Task: estimate the HSE result for Cs4KNaAt6 (#12).
Answer: heat of formation -1.72 eV per atom

Q: What does Tersoff (force field) give for Ge5Si3 (Pm) (+3.6% biaxial strain in the (001) plane, other dimensions held)?
A: The lowest q = 0 optical phonon frequency ν_opt (minus sign if imaginary) is 112.8 cm^-1.